According to RPBE//rev-vdW-DF2, NH2* dissociation to NH* and H* on Mo/Si-terminated t-MoSi2(110) (remark: a much lower path may exist) has a barrier height from the adsorbed reactant to the transition state of 1.25 eV.